Computed values

Boltzmann equation in r²SCAN, with Se's mass set to 127.6 run on CuGa2AsSe2 (I-4m2, #119), temperature: 300, mass of: Se, mass: 127.6 finished: r2SCAN Boltzmann-transport lattice thermal conductivity κ_lat at 300 K, averaged over x, y and z, with the mass of one element artificially changed = 9.67 W/(m·K), lattice thermal conductivity along the most conductive direction at 300 K (BTE, r2SCAN, atomic mass of one element changed) = 11.26 W/(m·K), κ_lat along the lowest-conductivity axis (T = 300 K, BTE, r²SCAN, mass of one atomic species changed) = 6.49 W/(m·K), κL,max/κL,min at 300 K (r²SCAN, BTE, mass of one element modified) = 1.74, mean phonon thermal conductivity of the isotopically pure crystal at 300 K from the Boltzmann transport equation in r2SCAN, with the mass of one element altered = 9.92 W/(m·K), mean fractional linewidth ⟨Γ/ω⟩ at T = 300 K from the phonon BTE (r2SCAN, one element assigned a different mass) = 1.09 %
Boltzmann equation in r²SCAN, with Si's mass set to 72.6 run on Bi2SiO5 (Cmc21), temperature: 300, mass of: Si, mass: 72.6 finished: r2SCAN Boltzmann-transport lattice thermal conductivity κ_lat at 300 K, averaged over x, y and z, with the mass of one element artificially changed = 1.86 W/(m·K), lattice thermal conductivity along the most conductive direction at 300 K (BTE, r2SCAN, atomic mass of one element changed) = 2.84 W/(m·K), κ_lat along the lowest-conductivity axis (T = 300 K, BTE, r²SCAN, mass of one atomic species changed) = 1.13 W/(m·K), κL,max/κL,min at 300 K (r²SCAN, BTE, mass of one element modified) = 2.51, mean phonon thermal conductivity of the isotopically pure crystal at 300 K from the Boltzmann transport equation in r2SCAN, with the mass of one element altered = 1.86 W/(m·K), mean fractional linewidth ⟨Γ/ω⟩ at T = 300 K from the phonon BTE (r2SCAN, one element assigned a different mass) = 4.15 %
Boltzmann equation in r²SCAN, with Cd's mass set to 200.6 run on CuCd2AlS4 (I-4), temperature: 300, mass of: Cd, mass: 200.6 finished: r2SCAN Boltzmann-transport lattice thermal conductivity κ_lat at 300 K, averaged over x, y and z, with the mass of one element artificially changed = 4.56 W/(m·K), lattice thermal conductivity along the most conductive direction at 300 K (BTE, r2SCAN, atomic mass of one element changed) = 4.92 W/(m·K), κ_lat along the lowest-conductivity axis (T = 300 K, BTE, r²SCAN, mass of one atomic species changed) = 3.86 W/(m·K), κL,max/κL,min at 300 K (r²SCAN, BTE, mass of one element modified) = 1.27, mean phonon thermal conductivity of the isotopically pure crystal at 300 K from the Boltzmann transport equation in r2SCAN, with the mass of one element altered = 4.68 W/(m·K), mean fractional linewidth ⟨Γ/ω⟩ at T = 300 K from the phonon BTE (r2SCAN, one element assigned a different mass) = 3.01 %
Boltzmann equation in r²SCAN, with Al's mass set to 204.4 run on zinc-blende AlP (F-43m), temperature: 300, mass of: Al, mass: 204.4 finished: r2SCAN Boltzmann-transport lattice thermal conductivity κ_lat at 300 K, averaged over x, y and z, with the mass of one element artificially changed = 121.97 W/(m·K), lattice thermal conductivity along the most conductive direction at 300 K (BTE, r2SCAN, atomic mass of one element changed) = 121.97 W/(m·K), κ_lat along the lowest-conductivity axis (T = 300 K, BTE, r²SCAN, mass of one atomic species changed) = 121.97 W/(m·K), κL,max/κL,min at 300 K (r²SCAN, BTE, mass of one element modified) = 1.00, mean phonon thermal conductivity of the isotopically pure crystal at 300 K from the Boltzmann transport equation in r2SCAN, with the mass of one element altered = 121.97 W/(m·K), mean fractional linewidth ⟨Γ/ω⟩ at T = 300 K from the phonon BTE (r2SCAN, one element assigned a different mass) = 0.10 %
Boltzmann equation in r²SCAN, with Si's mass set to 72.6 run on wurtzite-derived zinc silicon nitride, temperature: 300, mass of: Si, mass: 72.6 finished: r2SCAN Boltzmann-transport lattice thermal conductivity κ_lat at 300 K, averaged over x, y and z, with the mass of one element artificially changed = 58.90 W/(m·K), lattice thermal conductivity along the most conductive direction at 300 K (BTE, r2SCAN, atomic mass of one element changed) = 64.06 W/(m·K), κ_lat along the lowest-conductivity axis (T = 300 K, BTE, r²SCAN, mass of one atomic species changed) = 54.28 W/(m·K), κL,max/κL,min at 300 K (r²SCAN, BTE, mass of one element modified) = 1.18, mean phonon thermal conductivity of the isotopically pure crystal at 300 K from the Boltzmann transport equation in r2SCAN, with the mass of one element altered = 61.64 W/(m·K), mean fractional linewidth ⟨Γ/ω⟩ at T = 300 K from the phonon BTE (r2SCAN, one element assigned a different mass) = 0.70 %
Boltzmann equation in r²SCAN, with Mg's mass set to 1 run on magnesium tetraboride (Pnma, #62), temperature: 300, grain: 20, mass of: Mg, mass: 1.0 finished: r2SCAN Boltzmann-transport lattice thermal conductivity κ_lat at 300 K, averaged over x, y and z, with the mass of one element artificially changed = 72.46 W/(m·K), lattice thermal conductivity along the most conductive direction at 300 K (BTE, r2SCAN, atomic mass of one element changed) = 93.07 W/(m·K), κ_lat along the lowest-conductivity axis (T = 300 K, BTE, r²SCAN, mass of one atomic species changed) = 60.50 W/(m·K), κL,max/κL,min at 300 K (r²SCAN, BTE, mass of one element modified) = 1.54, mean phonon thermal conductivity of the isotopically pure crystal at 300 K from the Boltzmann transport equation in r2SCAN, with the mass of one element altered = 79.64 W/(m·K), mean fractional linewidth ⟨Γ/ω⟩ at T = 300 K from the phonon BTE (r2SCAN, one element assigned a different mass) = 0.50 %
Boltzmann equation in r²SCAN, with Ga's mass set to 280 run on GaGeO3 (P-31m, #162), temperature: 300, mass of: Ga, mass: 280.0 finished: r2SCAN Boltzmann-transport lattice thermal conductivity κ_lat at 300 K, averaged over x, y and z, with the mass of one element artificially changed = 20.71 W/(m·K), lattice thermal conductivity along the most conductive direction at 300 K (BTE, r2SCAN, atomic mass of one element changed) = 23.09 W/(m·K), κ_lat along the lowest-conductivity axis (T = 300 K, BTE, r²SCAN, mass of one atomic species changed) = 15.94 W/(m·K), κL,max/κL,min at 300 K (r²SCAN, BTE, mass of one element modified) = 1.45, mean phonon thermal conductivity of the isotopically pure crystal at 300 K from the Boltzmann transport equation in r2SCAN, with the mass of one element altered = 21.22 W/(m·K), mean fractional linewidth ⟨Γ/ω⟩ at T = 300 K from the phonon BTE (r2SCAN, one element assigned a different mass) = 1.10 %
Boltzmann equation in r²SCAN+rVV10, with Cd's mass set to 64.4 run on CdZnSn2As4 (I-4, #82), temperature: 300, mass of: Cd, mass: 64.4 finished: r2SCAN Boltzmann-transport lattice thermal conductivity κ_lat at 300 K, averaged over x, y and z, with the mass of one element artificially changed = 12.67 W/(m·K), lattice thermal conductivity along the most conductive direction at 300 K (BTE, r2SCAN, atomic mass of one element changed) = 12.94 W/(m·K), κ_lat along the lowest-conductivity axis (T = 300 K, BTE, r²SCAN, mass of one atomic species changed) = 12.53 W/(m·K), κL,max/κL,min at 300 K (r²SCAN, BTE, mass of one element modified) = 1.03, mean phonon thermal conductivity of the isotopically pure crystal at 300 K from the Boltzmann transport equation in r2SCAN, with the mass of one element altered = 12.88 W/(m·K), mean fractional linewidth ⟨Γ/ω⟩ at T = 300 K from the phonon BTE (r2SCAN, one element assigned a different mass) = 1.34 %
Boltzmann equation in r²SCAN, with B's mass set to 26.5 run on iron diboride (Pnma, #62), temperature: 300, mass of: B, mass: 26.5 finished: r2SCAN Boltzmann-transport lattice thermal conductivity κ_lat at 300 K, averaged over x, y and z, with the mass of one element artificially changed = 34.44 W/(m·K), lattice thermal conductivity along the most conductive direction at 300 K (BTE, r2SCAN, atomic mass of one element changed) = 38.60 W/(m·K), κ_lat along the lowest-conductivity axis (T = 300 K, BTE, r²SCAN, mass of one atomic species changed) = 31.43 W/(m·K), κL,max/κL,min at 300 K (r²SCAN, BTE, mass of one element modified) = 1.23, mean phonon thermal conductivity of the isotopically pure crystal at 300 K from the Boltzmann transport equation in r2SCAN, with the mass of one element altered = 40.91 W/(m·K), mean fractional linewidth ⟨Γ/ω⟩ at T = 300 K from the phonon BTE (r2SCAN, one element assigned a different mass) = 0.32 %
Boltzmann equation in r²SCAN, with Hg's mass set to 65 run on stannite Cu2HgGeTe4 (I-42m, #121), temperature: 300, mass of: Hg, mass: 65.0 (remark: without scattering by electrons) finished: r2SCAN Boltzmann-transport lattice thermal conductivity κ_lat at 300 K, averaged over x, y and z, with the mass of one element artificially changed = 4.53 W/(m·K), lattice thermal conductivity along the most conductive direction at 300 K (BTE, r2SCAN, atomic mass of one element changed) = 4.86 W/(m·K), κ_lat along the lowest-conductivity axis (T = 300 K, BTE, r²SCAN, mass of one atomic species changed) = 3.87 W/(m·K), κL,max/κL,min at 300 K (r²SCAN, BTE, mass of one element modified) = 1.26, mean phonon thermal conductivity of the isotopically pure crystal at 300 K from the Boltzmann transport equation in r2SCAN, with the mass of one element altered = 4.59 W/(m·K), r2SCAN phonon thermal conductivity in the a direction at 300 K from Boltzmann transport theory with one element's mass artificially altered = 4.86 W/(m·K)
Boltzmann equation in r²SCAN, with Cd's mass set to 300 run on CdAl4O7 (C2/c, #15), temperature: 300, mass of: Cd, mass: 300.0 finished: r2SCAN Boltzmann-transport lattice thermal conductivity κ_lat at 300 K, averaged over x, y and z, with the mass of one element artificially changed = 7.78 W/(m·K), mean phonon thermal conductivity of the isotopically pure crystal at 300 K from the Boltzmann transport equation in r2SCAN, with the mass of one element altered = 7.87 W/(m·K), mean fractional linewidth ⟨Γ/ω⟩ at T = 300 K from the phonon BTE (r2SCAN, one element assigned a different mass) = 1.22 %, wave-like tunneling fraction of the lattice thermal conductivity at 300 K from the Boltzmann transport equation in r2SCAN with the mass of one element altered = 7.14 %, 4-phonon to total scattering rate ratio τ_4ph⁻¹/τ_tot⁻¹ for heat-carrying modes with one element's mass rescaled (phonon BTE, r2SCAN, 300 K) = 5.5 %, mean free path above which phonons carry half of the heat at 300 K (Boltzmann transport equation, r²SCAN, altered mass for one element) = 75.7 nm
Boltzmann equation in r²SCAN, with Al's mass set to 69.7 run on MgAl2SiN4 (I-42m, #121), temperature: 300, mass of: Al, mass: 69.7 finished: r2SCAN Boltzmann-transport lattice thermal conductivity κ_lat at 300 K, averaged over x, y and z, with the mass of one element artificially changed = 99.96 W/(m·K), lattice thermal conductivity along the most conductive direction at 300 K (BTE, r2SCAN, atomic mass of one element changed) = 103.96 W/(m·K), κ_lat along the lowest-conductivity axis (T = 300 K, BTE, r²SCAN, mass of one atomic species changed) = 91.96 W/(m·K), κL,max/κL,min at 300 K (r²SCAN, BTE, mass of one element modified) = 1.13, mean phonon thermal conductivity of the isotopically pure crystal at 300 K from the Boltzmann transport equation in r2SCAN, with the mass of one element altered = 102.11 W/(m·K), mean fractional linewidth ⟨Γ/ω⟩ at T = 300 K from the phonon BTE (r2SCAN, one element assigned a different mass) = 0.32 %